DFT results

At the PBEsol level, the neutral V_Pd defect (next to 4 Mg and 8 Pd) in MgTaPd6 (space group P4/mmm) (32 atoms per supercell) shows an average DOS within approximately ±0.4 eV of the Fermi level of 0.500 states/eV per atom.
At the r2SCAN level, the (10-10) face of RuCoNi2 (space group R-3m) (slab thickness = 6.6 Å) (remark: doubtful: it includes the strain energy of another functional's geometry) shows a surface energy γ of 2.4 J m-2.
At the BLYP level, the neutral H_i defect in Fr2MgH4 (space group I4/mmm) (35 atoms per supercell) shows a calculated largest energy gap near the Fermi level of 2.773 eV and a calculated HOMO-LUMO gap of 0.258 eV.
At the r2SCAN level, the neutral V_Pd defect (site 4 of 5) in NbPd12Sn3 (space group P4/mmm) (32-atom cell, chemical potentials of the pure elements) shows a formation energy of 1.8 eV.
At the r²SCAN+SOC level, the Pb_Bi defect in MgIn8Bi6 (space group R-3) (1 out of 12) shows an average DOS within approximately ±0.4 eV of the Fermi level of 0.422 states/eV per atom.
According to HSE06, the (010) face of Ba4PI5 (space group C2/m) (slab thickness = 9.7 Å) has a surface energy γ of 0.3 J m-2.
At the PBEsol level, the Sc_Pt defect (site 3 of 3) in tetragonal Pt3Al (space group P4/mbm) (1 out of 24) shows an average DOS within approximately ±0.4 eV of the Fermi level of 0.437 states/eV per atom.
At the PBEsol level, PtCu3Al4 (space group Im-3m) shows a calculated energy gap of 0.0 eV.
At the HSE06 level, Pd6Ge2S (space group P-62m) shows a calculated energy gap of 0.0 eV.
At the r²SCAN+D3(BJ)-ATM level, the (0001) surface of Mg3YZn3 (space group P63/m) (11.4 Å film) shows a workfunction of 3.8 eV.
According to r²SCAN+SOC, the (010) face of LaPdCuSn2 (space group P2_1/m) (slab thickness = 13.4 Å) (remark: doubtful: it includes the strain energy of another functional's geometry) has a surface energy γ of 1.1 J m-2.
According to PBEsol, a thin (100)-oriented layer of Ru3CoAl4 (approx. thickness: 8 Å, orientation: {110} (parent cubic basis), substitution: Ni for outermost Al) (remark: doubtful) has a net spin moment of 0.0 μB/atom.
At the CAM-B3LYP level, Rb2NiBr4Cl2 (space group I4/mmm) shows a calculated largest energy gap near the Fermi level of 3.454 eV and a calculated HOMO-LUMO gap of 3.454 eV.
According to PBEsol, the (0001) face of Co3Zn2Ge2 (space group R-3m) (slab thickness = 19.3 Å) has a workfunction of 4.3 eV.
At the HSE06 level, the (10-10) surface of FrMnBr3 (space group P63/mmc) (6.6 Å film) (remark: not the ground state) shows a calculated energy gap of 4.1 eV.
According to SevenNet-0 (machine-learned potential), SmTlS2 (space group R-3m) has a volume of 28 Å^3/atom.
According to PET-MAD-S 1.6 (machine-learned potential), Cd2HgS2Se (space group Imm2) has a formation energy of -0.6 eV atom⁻¹.
At the HSE06 level, Mg substituting for Li in LiCl2 (space group P-1) (1 in 8) shows a calculated HOMO-LUMO gap of 2.389 eV, a total spin moment per cell of 1 μB and a maximum atom-resolved spin moment of 0.475 μB.
According to HSE06+D3(BJ), a 2D sheet of Pd2GeO6 (space group C2/m) (2-layer stack) (remark: doubtful) has a hole effective mass (harmonic mean over directions) of 2.787 m0.
According to r²SCAN+SOC, the Pb_Mo defect in Mo3Ni (space group Pm-3n) (1 out of 24) has an energy of substitution of 2.1 eV.
At the r2SCAN level, ZrSSe (space group Pnma) shows a volume of 19 Å^3/atom.
At the r2SCAN level, the Nb_Zr defect in cubic barium zirconium oxide (1 out of 8) shows an energy of substitution of 2.8 eV.
According to PBEsol, IrCo6Pt (space group Pmmm) has an average DOS within approximately ±0.4 eV of the Fermi level of 1.259 states/eV per atom, a spin polarization near the Fermi level of -35.61 % and a maximum atom-resolved spin moment of 1.770 μB.
At the r2SCAN level, the (001) face of CaPtGe (space group P2_13) (slab thickness = 6.4 Å) shows a surface energy γ of 1.1 J m-2.